Calculations on the ligand transfer F* + HCOOH → HCOO* + HF, which hands HCOO to a top Si atom (originally bonded to 3 O and 1 F) on crystalline SiO2 in the α-cristobalite form, (101) face, with 4.9 F atoms/nm² (lateral cell area of 1.63 nm²) with rev-vdW-DF2//r²SCAN+rVV10 (remark: r2SCAN+rVV10 missed its lab check on barriers) yield an activation barrier (from the adsorbed state) of 0.79 eV, a transition-state energy (relative to the separated reactants) of 0.44 eV, a reverse barrier (from the adsorbed products) of 0.31 eV and an overall barrier (largest rise from any state to a later one, desorption included) of 0.90 eV.

Calculations on the etch step H2O2(g) → H2O (near the surface, with no covalent bond to it) + O (on the site's own Si and its neighbour H), with the surface's Si-H (the named bond) parted (the first reaction of H2O2 near the Si-H end group's bond of (*Si)(*SiH)2SiH) on hydrogen-terminated silicon (110) with one Si-H bond per top-layer atom (periodic slab with a lateral area of 1.25 nm²) with HSE06-D3(BJ)//r²SCAN+rVV10 (remark: r2SCAN+rVV10 missed its lab check on barriers; another bond may react more easily) yield an activation barrier (from the adsorbed state) of 1.20 eV, a transition-state energy (relative to the separated reactants) of 1.02 eV, a reverse barrier of 5.45 eV and an overall barrier (largest rise from any state to a later one) of 1.20 eV.

Calculations on the etch step (*Ge)3GeF + H2O(g) + H2O(g) → (*Ge)3Ge(OH) + HF(g) + H2O(g) (H2O replacing F, with a second H2O as the proton's relay) on Ge(111) with one F bonded to every outermost Ge atom (lateral cell area of 1.25 nm²) with RPBE//r²SCAN+rVV10 (remark: r2SCAN+rVV10 missed its lab check on barriers) yield an activation barrier (from the adsorbed state) of 0.21 eV, a transition-state energy (relative to the separated reactants) of 0.02 eV, a reverse barrier (from the adsorbed products) of 0.17 eV and an overall barrier (largest rise from any state to a later one, desorption included) of 0.39 eV.